DFT results

When an O atom (bonded to 1 In, 2 Ga and 1 Zn; to 1 In and 2 Ga without the defect; 2.88 Å from the defect) at an O vacancy holding one H (charge +1; as H on metal; the missing O was bonded to 1 In and 2 Ga; nearest metals In at 2.0 Å, Ga at 2.7 Å, Ga at 2.9 Å, Zn at 3.2 Å and Zn at 3.3 Å) in amorphous InGaZnO4 of low density (4.75 g/cm³) is calculated with r2SCAN meta-GGA (remark: not checked against measurements; a learned potential made the glass; includes a lasting rearrangement of the glass; without the cell's charged background, about 0.2 eV higher per unit of positive charge; with the core hole its sign may differ), the initial-state O 1s core-level binding energy shift relative to the O average in the defect-free film is 0.62 eV and the initial-state ΔBE(O 1s) vs. the same atom without the defect is 0.11 eV.